{"compound": "trigonal Ta2VC3 (tantalum vanadium carbide)", "space_group": "P-3m1", "method": "r2SCAN meta-GGA", "modulus of rigidity [GPa]": 222, "modulus of elasticity in tension [GPa]": 533}
{"compound": "tetragonal Pd21Ge8 (palladium germanide)", "space_group": "I4_1/a", "method": "r2SCAN meta-GGA", "modulus of rigidity [GPa]": 33, "modulus of elasticity in tension [GPa]": 94}
{"compound": "tetragonal Ta4N5 (tantalum nitride)", "space_group": "I4/m", "method": "r2SCAN meta-GGA", "modulus of rigidity [GPa]": 182, "modulus of elasticity in tension [GPa]": 458}
{"compound": "tetragonal ScNi4P3 (scandium nickel phosphide)", "space_group": "P4/mmm", "method": "r2SCAN meta-GGA", "modulus of rigidity [GPa]": 75, "modulus of elasticity in tension [GPa]": 198}
{"compound": "tetragonal intermetallic Cr3MnAl2", "space_group": "P4/mmm", "method": "r2SCAN meta-GGA", "modulus of rigidity [GPa]": 96, "modulus of elasticity in tension [GPa]": 215}
{"compound": "Al3Ge", "space_group": "Pm-3m", "method": "r2SCAN meta-GGA", "modulus of rigidity [GPa]": 13, "modulus of elasticity in tension [GPa]": 37}
{"compound": "monoclinic CaSeO3", "space_group": "P2_1/c", "method": "r2SCAN meta-GGA", "modulus of rigidity [GPa]": 36, "modulus of elasticity in tension [GPa]": 91}
{"compound": "hexagonal Ba3Ru2TaO9 (barium ruthenium tantalum oxide)", "space_group": "P6_3/mmc", "method": "r2SCAN meta-GGA", "modulus of rigidity [GPa]": 64, "modulus of elasticity in tension [GPa]": 169}